DFT results

As4GaIn3 (R3m), phosphorus on the arsenic site (site 4 of 4), 1/16 substitution | PBEsol | substitutional energy: -0.08 eV
Ga2NP (P-4m2), oxygen on the nitrogen site, 1/8 substitution | LDA | substitutional energy: -1.93 eV
Al5N6Sc (R3), sulfur on the nitrogen site (site 4 of 4), 1/12 substitution | SevenNet-0 (machine-learned potential) | substitutional energy: 0.90 eV
ZrCuSiAs (P4/nmm), P substituting for As, 1 in 8 | PBE (remark: doubtful: it includes the strain energy of another functional's geometry) | substitutional energy: -0.43 eV
CuRh2Se4 (I4_1/amd), bismuth on the selenium site, 1/16 substitution | PET-MAD-S 1.6 (machine-learned potential) | substitutional energy: 1.04 eV
Ba2SrTi3O9 (Amm2), Cs substituting for Ba (site 1 of 2), 1 in 4 | PBEsol (remark: doubtful) | substitutional energy: 5.31 eV
iron indium sulfide (I4_1/amd), bromine on the sulfur site, 1/16 substitution | PET-OMat-S (machine-learned potential) | substitutional energy: -0.20 eV
indium phosphide (I-4m2), lead on the indium site, -0.5% biaxial strain in the (001) plane, 1/16 doping | PBE (remark: doubtful) | substitutional energy: 1.31 eV
Ge3Si5 (R3m), Sb substituting for Ge (site 3 of 3), 1 in 12 | PW91 (remark: doubtful: it includes the strain energy of another functional's geometry) | substitutional energy: 1.00 eV
CHfMoN (P3), ruthenium on the molybdenum site (6-fold site), 1/9 substitution | RPBE (remark: doubtful: it includes the strain energy of another functional's geometry) | substitutional energy: 1.91 eV
bcc niobium, zirconium on a lattice site, 1/32 substitution | PET-OMAD-S (machine-learned potential) | substitutional energy: 0.29 eV
C15 Fe2Lu (Fd-3m), nickel on the iron site, 1/16 substitution | PET-OMat-S (machine-learned potential) | substitutional energy: -0.40 eV